DFT results

compound & symmetry & method & remark & effective mass of electrons [mₑ] \\
\hline
HgCd$_{3}$ZnTe$_{5}$ & R3m, no. 160 & GGA-PBEsol & doubtful: the gap is so narrow that the bands may be inverted & 0.03 \\
BaCu$_{2}$SiSe$_{2}$Te$_{2}$ & C2, no. 5 & r²SCAN & - & 0.49 \\
K2Li2SSe & P4mm & mTASK & - & 0.58 \\
ordered Sc$_{0.5}$In$_{0.5}$N & R3m, no. 160 & PBEsol+SOC & - & 0.19 \\